Calculated properties

Compound  Space group  System  Method  Remark  Result
tantalum impurity at the CSL Σ9 (221)[1-10] symmetric tilt boundary in fcc iridium  -  ground-state solute position, one solute per 0.89 nm² of boundary  r²SCAN  -  closest Ta-Ir separation at the solute atom 2.65 angstrom; Bader charge of the tantalum solute 1.79 e; Ta solute Voronoi volume 14.3 Å^3
IrO2  P42/mnm  vacancy-assisted Pt migration, substituting for Ir, as a complex with a vacant Ir site  RPBE on r²SCAN geometries  not checked against measurements; a structure wasn't relaxed in its final electronic state  impurity–vacancy binding energy (positive if attractive) 0.06 eV
the reaction Ru(Me-amd)2(CO)2(g) + Al(CH3)3(g) → RuAl(s) + 7/2 C2H4(g) + 4 HCN(g) + 2 CO(g) + 9/2 H2(g)  -  Me-amd: N,N'-dimethylacetamidinate  RPBE//rev-vdW-DF2  this method missed its lab check, putting depositions too far uphill  electronic reaction energy ΔEr 8.11 eV; reaction Gibbs energy at 200 °C with all gaseous species at partial pressures of 1 bar -1.16 eV; reaction Gibbs energy at 300 °C with all gaseous species at partial pressures of 1 bar -2.78 eV; reaction Gibbs energy at 400 °C with all gaseous species at partial pressures of 1 bar -4.40 eV
luzonite AlGa3As4  -  Pb_Ga, ordered phase of the alloy  r²SCAN with HSE06 band edges  this method missed its lab check  most positive thermodynamically stable charge state 1 e
rutile SnO2  P42/mnm  Ni_Sn, charge -1, spin 3/2, about D2h symmetry, nucleus: O with 3 Sn at 2.06 to 2.07 Å, 4.65 Å from the atom with the most spin, mean of 2 alike  r²SCAN on HSE06 geometries  the ground state is unsure; in a test radical the isotropic part was over 25% off the all-electron value  isotropic hyperfine interaction with the oxygen-17 nucleus -2.65 MHz; A_dip(¹⁷O) (A∥ = A_iso + 2A_dip) -0.59 MHz
HfO2  Pca21  Y on Hf's site next to Zr on Hf's site, charge 0, spin 1/2, about C1 symmetry, nucleus: Y with 7 O at 2.15 to 2.43 Å, part of the defect, 4.67 Å from the atom with the most spin  PBEsol on HSE06 geometries  the electron may be partly the host's own; the isotropic part lacks core polarization  isotropic part of the ⁸⁹Y hyperfine tensor -1.15 MHz; anisotropic ⁸⁹Y hyperfine parameter b (A∥ = a + 2b) -1.66 MHz
amorphous indium gallium zinc oxide with an atomic ratio of In:Ga:Zn = 2:1:3  -  Zn atom (bonded to 4 O; 3.27 Å from the defect) at an O vacancy holding one H (charge -1; as H on metal; the missing O was bonded to 2 In and 2 Zn; nearest metals Zn at 1.8 Å, Zn at 1.9 Å, In at 2.4 Å, In at 3.1 Å and Zn at 3.5 Å)  HSE06 on r²SCAN geometries  such values missed their lab check; a learned potential made the glass; the structure isn't a minimum in HSE06; it may ionize in a larger cell; metals trap two of the electrons, and in HSE06 such forms are almost never as stable as charge +1  QCC C_Q for Zn-67 22.1 MHz
amorphous indium gallium zinc oxide with an atomic ratio of In:Ga:Zn = 1:2:1  -  O atom (neighbours Ga at 1.85 Å (which has 4 O), Zn at 1.91 Å (4 O), In at 2.18 Å (6 O)), no defects, quench #8  LAK ΔSCF on r²SCAN geometries  not checked against measurements; a learned potential made the glass  O 1s XPS binding energy shift vs. the mean over O atoms in the defect-free film -0.06 eV
ZrHfO4  Cmmm  Ag_Zr  r²SCAN with HSE06 band edges  -  zero-phonon line (ZPL) for hole capture at q = -3 2.69 eV; dFC (hole capture, initial charge state -3) 0.79 eV; mean phonon energy ħω for hole capture at q = -3 71 meV; lower limit of the Huang-Rhys parameter for hole capture at q = -3 11.1; classical hole capture barrier (q = -3) 1.14 eV; emission linewidth at 300 K for hole capture by the -3 charge state 0.60 eV
otherwise adsorbate-free GaN(10-10) surface  -  reaction Al(CH3)2* + H* → AlCH3* + CH4(g) (elimination from an adsorbed fragment; the group's CH3 leaves with the other site's H) at two bonded surface atoms (Ga-H and N-Al(CH3)2), in-plane supercell area 1.32 nm²  r²SCAN+rVV10  not checked against measurements; the surface rearranged as it relaxed  activation energy from the start of the reaction path 2.22 eV; ΔE‡_rev (adsorbed products) 1.16 eV
β-Si3N4(0001) with respective NH2 and NH surface densities of 6.0 and 6.0 nm⁻²  -  reaction N-H* + Ta(NtBu)(NEt2)3 → N-Ta(NHtBu)(NEt2)3* (addition across a double bond), A_cell = 1.50 nm²  HSE06-D3(BJ)//r²SCAN+rVV10 with a ωB97M-V cluster correction  not checked against measurements  initial-state adsorption energy ΔE_ads (negative if energetically favourable) -1.06 eV; E(product) − E(separated reactants) 0.29 eV
zinc blende ZnS  F-43m  O_i  HSE  -  minimum O–S interatomic distance in charge state +1 1.55 angstrom; minimum O–S interatomic distance in charge state 0 1.60 angstrom; minimum O–Zn interatomic distance in charge state -2 1.98 angstrom